| Formula | Space group | Case | Theory | Remark | Energy of formation [eV per atom] | observed |
|---|---|---|---|---|---|---|
| CaGe₆Mg₈Sr | No. 139 | - | rev-vdW-DF2 | doubtful: it includes the strain energy of another functional's geometry | -0.3 | - |
| H₂Sr₂Te | No. 139 | - | DFT-r2SCAN | - | -1.2 | - |
| Br₂PtSe₂ | No. 12 | free-standing 2D crystal, 1 ML | PET-OMat-S (machine-learned potential) | doubtful: it includes the strain energy of another functional's geometry | -0.4 | - |
| two-layer pseudowollastonite (CaSiO3) | C2/c | - | DFT-PBEsol | - | -3.1 | formation enthalpy = -1631 kJ/mol (α-wollastonite, 298 K, α denotes the high-temperature form) |
| FeNi₆Pd₂ | No. 12 | - | PET-OMat-S (machine-learned potential) | - | 0.0 | - |
| La2Ag4AlCdIn2 | P4mm | - | optB86b-vdW | doubtful: it includes the strain energy of another functional's geometry | -0.3 | - |
| KNaS₆Ta₂ | No. 8 | - | DFT-PBEsol | - | -1.0 | - |
| chalcopyrite AgInSe2 | I-42d | - | DFT (LDA) | doubtful: it includes the strain energy of another functional's geometry | -0.3 | formation enthalpy = -241.8 kJ/mol |
| Al₃CaGe | No. 1 | - | DFT (LDA) | doubtful: it includes the strain energy of another functional's geometry | -0.3 | - |
| AsCs₂Mg₂P₅Zn₆ | No. 42 | - | DFT-PBEsol | - | -0.4 | - |
| BaGe₂La | No. 63 | - | DFT-PBEsol | - | -0.8 | - |
| TaMoN2 | P-3m1 | - | DFT-r2SCAN | - | -0.8 | - |
| Ca₂GeMg₂Si | No. 74 | - | DFT-r2SCAN | - | -0.6 | - |
| NZn₃Zr₃ | No. 227 | - | vdW-DF-cx | doubtful: it includes the strain energy of another functional's geometry | -1.0 | - |
| PtS₈Se₂Sn₄ | No. 156 | - | PET-MAD-S 1.6+D3(BJ) (machine-learned potential) | - | -0.6 | - |
| YAl5N6 | P2/m | - | DFT (LDA) | doubtful: it includes the strain energy of another functional's geometry | -1.5 | - |